DFT results

formula & symmetry & system & method & remark & surface energy [J/m²] \\
\hline
Cs4RhO4 & I4/m & (100) surface, 4.3 Å film & GGA-PBEsol & not the ground state & 0.32 \\
Zn$_3$Ni$_2$PtZr$_3$ & P-62m & (10-10) slab, 12.0 Å slab & GGA-PBEsol & - & 2.25 \\